Simulation summary

According to DFT-r2SCAN, Ti_Ta in intermetallic TaAl2 (space group Pnma, orthorhombic) (substitution level 1/8) has a lattice parameter along the a axis of 5.656 Å, a unit-cell parameter b of 3.836 Å, a lattice parameter c of 8.839 Å, an average nearest-neighbor distance at the 12-coordinate dopant site of 2.835 Å and a per-atom volume change ΔV/V_0 of -0.128 %.
At the DFT-r2SCAN level, Pb_Au in intermetallic Au3Cu (space group Pm-3m, cubic) (substitution level 1/24) shows a lattice parameter along the a axis of 4.036 Å, an average nearest-neighbor distance at the 12-coordinate dopant site of 2.927 Å and a per-atom volume change ΔV/V_0 of 1.796 %.
According to r²SCAN+rVV10, P_S (site 4 of 8) in ordered W0.2Mo0.8S1.6Se0.4 (space group Cm, monoclinic) (substitution level 1/24) has a lattice parameter along the a axis of 5.556 Å, a unit-cell parameter b of 3.208 Å, a lattice parameter c of 30.99 Å, an average nearest-neighbor distance at the 3-coordinate dopant site of 2.421 Å and a per-atom volume change ΔV/V_0 of -0.898 %.
At the DFT-r2SCAN level, intermetallic PdZn5 (space group Amm2, orthorhombic) shows a lattice parameter along the a axis of 4.272 Å, a unit-cell parameter b of 2.785 Å, a lattice parameter c of 14.20 Å, a ρ_calc of 8.520 g/cm³, an average nearest-neighbor distance ⟨d_NN⟩ of 2.651 Å and a minimum nearest-neighbour distance of 2.642 Å.
According to DFT-PBEsol, Al3GaBAs5 (space group Imm2, orthorhombic) has a lattice parameter along the a axis of 3.863 Å, a unit-cell parameter b of 3.864 Å, a lattice parameter c of 28.02 Å, a ρ_calc of 4.257 g/cm³, an average nearest-neighbor distance ⟨d_NN⟩ of 2.366 Å and a minimum nearest-neighbour distance of 2.228 Å.
According to DFT-r2SCAN, Zr_W in intermetallic VWCr2 (space group P4/mmm, tetragonal) (substitution level 1/8) has a lattice parameter along the a axis of 4.196 Å, a lattice parameter c of 2.979 Å, an average nearest-neighbor distance at the 8-coordinate dopant site of 2.623 Å and a per-atom volume change ΔV/V_0 of 1.180 %.
At the DFT-r2SCAN level, Ge_Ga in GaKPo2 (space group I4/mcm, tetragonal) (substitution level 1/8) shows a lattice parameter along the a axis of 8.836 Å, a lattice parameter c of 7.176 Å, an average nearest-neighbor distance at the 4-coordinate dopant site of 2.826 Å and a per-atom volume change ΔV/V_0 of -0.285 %.
At the DFT-r2SCAN level, intermetallic CrRh2 (space group Cmcm, orthorhombic) shows a lattice parameter along the a axis of 2.668 Å, a unit-cell parameter b of 13.74 Å, a lattice parameter c of 4.231 Å, a ρ_calc of 11.04 g/cm³, an average nearest-neighbor distance ⟨d_NN⟩ of 2.604 Å and a minimum nearest-neighbour distance of 2.591 Å.
At the DFT-r2SCAN level, Pd2CuSn (space group P4/mmm) shows a lattice parameter along the a axis of 3.972 Å and a lattice parameter c of 7.812 Å.
At the DFT-r2SCAN level, intermetallic CoPtNi2Al4 (space group I4/mmm, tetragonal) shows a lattice parameter along the a axis of 5.863 Å and a lattice parameter c of 5.831 Å.
At the DFT-r2SCAN level, Zr_Ti (site 2 of 3) in TiTaO4 (titanium tantalum oxide) (space group Cmm2, orthorhombic) (substitution level 1/6) shows a lattice parameter along the a axis of 6.696 Å, a unit-cell parameter b of 6.745 Å, a lattice parameter c of 9.169 Å, an average nearest-neighbor distance at the 6-coordinate dopant site of 2.093 Å and a per-atom volume change ΔV/V_0 of 1.992 %.
At the DFT-r2SCAN level, AlGa5As5Sb (space group Cm, monoclinic) shows a lattice parameter along the a axis of 7.037 Å, a unit-cell parameter b of 12.20 Å and a lattice parameter c of 7.039 Å.
According to DFT-r2SCAN, intermetallic RhNiCu2Al4 (space group C2, monoclinic) has a lattice parameter along the a axis of 5.889 Å, a unit-cell parameter b of 11.69 Å and a lattice parameter c of 2.954 Å.
According to DFT-r2SCAN, S_O in Ba2OTe (space group P4/nmm, tetragonal) (substitution level 1/8) has a lattice parameter along the a axis of 5.123 Å, a lattice parameter c of 10.19 Å, an average nearest-neighbor distance at the 5-coordinate dopant site of 2.933 Å and a per-atom volume change ΔV/V_0 of 3.422 %.
At the DFT-r2SCAN level, Be_N (site 1 of 2) in iridium pernitride (space group P21/c, monoclinic) (substitution level 1/24) shows a lattice parameter along the a axis of 4.873 Å, a unit-cell parameter b of 4.895 Å, a lattice parameter c of 4.921 Å, an average nearest-neighbor distance at the doped site of 1.484 Å and a per-atom volume change ΔV/V_0 of 1.327 %.
According to DFT-HSE06, N_O (site 3 of 3) in Pb3Mg3P2TeO14 (space group P321, trigonal) (substitution level 1/28) has a lattice parameter along the a axis of 8.484 Å, a lattice parameter c of 5.223 Å, an average nearest-neighbor distance at the doped site of 1.661 Å and a per-atom volume change ΔV/V_0 of 1.357 %.
At the DFT-r2SCAN level, SrRh2 (space group P63/mmc) shows a lattice parameter along the a axis of 5.424 Å and a lattice parameter c of 8.921 Å.
According to r²SCAN+D3(BJ), PtNbS3Se (space group Pm, monoclinic) has a lattice parameter along the a axis of 5.656 Å, a unit-cell parameter b of 3.477 Å, a lattice parameter c of 5.917 Å, a ρ_calc of 6.611 g/cm³, an average nearest-neighbor distance ⟨d_NN⟩ of 2.419 Å and an average distance from Se to its 4 nearest neighbors of 2.733 Å.
According to DFT-r2SCAN, Sc9Hf6AsN11 (space group Cm) has a lattice parameter along the a axis of 10.72 Å, a unit-cell parameter b of 9.850 Å and a lattice parameter c of 7.987 Å.
At the DFT-r2SCAN level, Bi_Si in magnesium orthosilicate (space group P-3m1, trigonal) (substitution level 1/6) shows a lattice parameter along the a axis of 5.970 Å, a lattice parameter c of 4.907 Å, an average nearest-neighbor distance at the 4-coordinate dopant site of 2.097 Å and a per-atom volume change ΔV/V_0 of 3.802 %.
According to DFT-r2SCAN, Sn_Si in C40 molybdenum disilicide (substitution level 1/18) has a lattice parameter along the a axis of 4.627 Å, a lattice parameter c of 6.631 Å, an average nearest-neighbor distance at the 10-coordinate dopant site of 2.708 Å and a per-atom volume change ΔV/V_0 of 2.676 %.
At the DFT-r2SCAN level, intermetallic Pd3AgCu4In4 (space group P3m1, trigonal) shows a lattice parameter along the a axis of 4.452 Å, a lattice parameter c of 11.20 Å, a ρ_calc of 9.851 g/cm³, an average nearest-neighbor distance ⟨d_NN⟩ of 2.665 Å and an average distance from Cu to its 14 nearest neighbors of 2.903 Å.
At the DFT-r2SCAN level, Pt5Cu3 (space group P1) shows a lattice parameter along the a axis of 4.688 Å, a unit-cell parameter b of 4.698 Å and a lattice parameter c of 5.400 Å.
According to DFT-r2SCAN, Nb_Ta (next to 12 Co and 4 Ta) in intermetallic TiTa3Co8 (space group P-4m2, tetragonal) (substitution level 1/6) has a lattice parameter along the a axis of 4.767 Å, a lattice parameter c of 6.726 Å, an average nearest-neighbor distance at the 16-coordinate dopant site of 2.832 Å and a per-atom volume change ΔV/V_0 of 0.167 %.